crystal & symmetry & case & theory & remark & result \\
\hline
Cs$_2$AgVO$_4$ & Cmc2$_1$, orthorhombic & - & PET-OMAD-S+D3(BJ) (machine-learned potential) & - & highest zone-centre vibration of the computed cell 827.3 cm⁻¹ \\
PbVSe$_3$ & P6$_3$/mmc, hexagonal & - & PET-OMat-S (machine-learned potential) & - & highest zone-centre vibration of the computed cell 251.6 cm⁻¹ \\
Sn$_2$SiGeO$_8$ & Pm, monoclinic & - & rigid-ion Morse (force field) & - & highest zone-centre vibration of the computed cell 928.4 cm⁻¹; energy of mixing from SnSiO4 and SnGeO4 in the Pmn21 structure 3.173 meV/atom \\
HfSnO4 & I41/a & - & r2SCAN & - & highest zone-centre vibration of the computed cell 737.3 cm⁻¹ \\
AlGaF$_6$ & R$\bar{3}$, rhombohedral & - & PBE & - & highest zone-centre vibration of the computed cell 652.4 cm⁻¹; energy of mixing from GaF3 and AlF3 in the R-3c structure 6.249 meV/atom \\
tantalum phosphide & I4$_1$md, tetragonal & - & PBEsol & - & highest zone-centre vibration of the computed cell 417.3 cm⁻¹ \\
InAl$_3$As$_4$ & P$\bar{4}$3m, cubic & - & GFN1-xTB (tight binding) & - & highest zone-centre vibration of the computed cell 355.4 cm⁻¹ \\
Hf$_4$S$_4$Te$_3$Se & - & sheet & PBEsol & - & highest zone-centre vibration of the computed cell 299.8 cm⁻¹ \\
Zr$_2$SiGeO$_8$ & I$\bar{4}$, tetragonal & - & rigid-ion Morse (force field) & - & highest zone-centre vibration of the computed cell 910.2 cm⁻¹; energy of mixing from ZrGeO4 and ZrSiO4 in the I41/a structure 4.209 meV/atom \\
In$_2$AlGaS$_2$Te$_2$ & C2, monoclinic & - & PET-OMAD-S (machine-learned potential) & - & highest zone-centre vibration of the computed cell 302.6 cm⁻¹ \\
Cu$_8$O$_2$SeS & F$\bar{4}$3m, cubic & - & MACE-MPA-0 (machine-learned potential) & - & highest zone-centre vibration of the computed cell 529.8 cm⁻¹ \\
Cu$_3$AgI$_4$ & P$\bar{4}$3m, cubic & - & WC & - & highest zone-centre vibration of the computed cell 164.9 cm⁻¹; energy of mixing from CuI and AgI in the F-43m structure 7.820 meV/atom \\
LiCuIn$_2$F$_8$ & C2/m, monoclinic & - & PET-MAD-S 1.6 (machine-learned potential) & doubtful & highest zone-centre vibration of the computed cell 498.7 cm⁻¹; energy of mixing from CuInF4 and LiInF4 in the C2/m structure -3.855 meV/atom \\
NaCl-type tin(II) sulfide & - & - & r2SCAN & - & highest zone-centre vibration of the computed cell 102.8 cm⁻¹ \\
K$_4$HgP$_2$ & R$\bar{3}$m, rhombohedral & - & AM05 & - & highest zone-centre vibration of the computed cell 333.2 cm⁻¹ \\
Sn4Si3GeO16 & Pmm2 & - & MACE-MPA-0+D3(BJ) (machine-learned potential) & - & highest zone-centre vibration of the computed cell 848.6 cm⁻¹ \\